With DFT (PBEsol), we obtain for ordered Sn₀.₅Ge₀.₅ in P6₃mc a near-Fermi-level density of states (DOS, window half-width ≈ 0.2 eV) of 0.040 states/eV per atom, a G_H of 31.82 GPa, a Young's modulus (Voigt–Reuss–Hill average) of 79.56 GPa, an energy relative to the P21 phase of -46.32 meV/atom, a polycrystalline Poisson's ratio ν (Hill average) of 0.250 and a hardness (Vickers, empirical estimate) of 4.805 GPa.
With DFT (PBEsol), we obtain for Co₆Ga₅Ge in Cmmm (nonmagnetic calculation) a unit-cell parameter a of 4.055 Å, a lattice parameter b of 12.19 Å, a c of 5.651 Å, a mass per unit volume of 9.216 g/cm^3 and a ⟨d_NN⟩ of 2.448 Å.
With hybrid DFT (HSE06), we obtain for H8N2ClF in F-43m (at 2.5 GPa) a mean atomic volume of 7.4 Å³ per atom.
Calculations on Gd₂CN₂O₂ in P-3m1 (biaxial ε_∥ = +1.5%, (0001) plane) with PBEsol+U yield a highest spin magnetic moment among all atomic sites of 6.850 μ_B.